{"formula": "gaseous Ru(dmp)2", "case": "dmp: 3-dimethylaminopropyl", "xc": "ωB97M(2)//PBE0-D3(BJ)", "singlet–triplet splitting, ET − ES [kJ/mol]": 65.8}
{"formula": "gaseous IrO(C2H4)Cp", "xc": "PW6B95-D3(BJ)//ωB97X-D3(BJ)", "E(triplet) − E(singlet) [kJ/mol]": 7.7}
{"formula": "gaseous RuO(chd)(CO)2", "case": "chd: 1,3-cyclohexadiene", "xc": "ωB97M-V//ωB97X-D3(BJ)", "remark": "a species has a lower, rearranged form", "E(triplet) − E(singlet) [kJ/mol]": 27.0}
{"formula": "gaseous PdI2", "xc": "r2SCAN-D4//PBE0-D3(BJ)", "singlet–triplet splitting, ET − ES [kJ/mol]": 3.8}